DFT results

- Bi1 I3 in #162, Mg-for-Bi substitution: DD-RSH-CAM (remark: further charges may be stable) transition level above valence band (+1/0) 0.61 eV, transition level below conduction band (+1/0) 2.67 eV, transition level above valence band (0/-1) 0.62 eV, transition level below conduction band (0/-1) 2.66 eV
- Al2 Ga1 Sb3 in #9, Sm-for-Ga substitution: r2SCAN+rVV10 with HSE06 band edges (remark: 4f levels left out) transition level above valence band (0/-1) 1.54 eV, transition level below conduction band (0/-1) 0.05 eV
- Cu1 Ga1 O3 S1 Sr2 in #129, interstitial H: hybrid DFT (HSE06) transition level above valence band (+1/-1) 1.32 eV, transition level below conduction band (+1/-1) 0.74 eV
- Ba(NO3)Cl in Pnma, S on Cl's site: hybrid DFT (HSE06) transition level above valence band (0/-1) 2.77 eV, transition level below conduction band (0/-1) 2.13 eV
- wurtzite GaN in #186, C-for-N substitution: hybrid DFT (HSE06) transition level above valence band (+1/0) 0.24 eV, transition level below conduction band (+1/0) 2.96 eV, transition level above valence band (0/-1) 0.85 eV, transition level below conduction band (0/-1) 2.35 eV; vs measured: GaN (P63mc): defect level above the valence band = 0.29 eV (film, for C, donor level of C on N site, p-type, DLTS), defect level below the conduction band = 3.28 eV (for C, acceptor, C on N site related, n-type GaN, DLOS); GaN (wurtzite, P63mc): defect level above the valence band = 0.9 eV (for C, deep acceptor)
- ordered inverse spinel Zn₂SnO₄ in #91, missing O atom, site 8d at 0.01 0.26 0.76: DD-RSH-CAM (remark: further charges may be stable) transition level above valence band (+2/+1) 3.43 eV, transition level below conduction band (+2/+1) 1.38 eV, transition level above valence band (+1/0) 3.52 eV, transition level below conduction band (+1/0) 1.29 eV
- K2GeF6 in P-3m1, As on Ge's site: r2SCAN with HSE06 band edges (remark: further charges may be stable) transition level above valence band (+1/-1) 5.60 eV, transition level below conduction band (+1/-1) 3.14 eV
- Cd1 Mg3 Te4 in #115, Cd on the Te site: DD-RSH-CAM transition level above valence band (+2/+1) 1.81 eV, transition level below conduction band (+2/+1) 1.59 eV, transition level above valence band (+1/0) 1.86 eV, transition level below conduction band (+1/0) 1.54 eV, transition level above valence band (0/-1) 2.68 eV, transition level below conduction band (0/-1) 0.72 eV
- Ge1 Mg2 O4 in #74, missing O atom, site 8i at 0.22 0.25 0.0: r2SCAN with HSE06 band edges transition level above valence band (+2/+1) 3.08 eV, transition level below conduction band (+2/+1) 1.85 eV, transition level above valence band (+1/0) 3.18 eV, transition level below conduction band (+1/0) 1.75 eV
- alpha-quartz SiO₂, Al-for-Si substitution: hybrid DFT (HSE06) (remark: further charges may be stable) transition level above valence band (0/-1) 1.36 eV, transition level below conduction band (0/-1) 6.45 eV
- Ca9 Cd1 O10 in #12, Cd self-interstitial: r2SCAN with HSE06 band edges (remark: further charges may be stable) transition level above valence band (+2/+1) 4.19 eV, transition level below conduction band (+2/+1) 0.90 eV, transition level above valence band (+1/0) 4.31 eV, transition level below conduction band (+1/0) 0.78 eV
- Ag1 Rb1 Se4 in #19, missing Ag atom: hybrid DFT (HSE06) (remark: further charges may be stable; From another starting structure this defect rearranged the whole cell, so a lower form exists, its energies are upper limits, and its levels may be wrong) transition level above valence band (+1/0) 0.06 eV, transition level below conduction band (+1/0) 1.89 eV, transition level above valence band (0/-1) 0.48 eV, transition level below conduction band (0/-1) 1.47 eV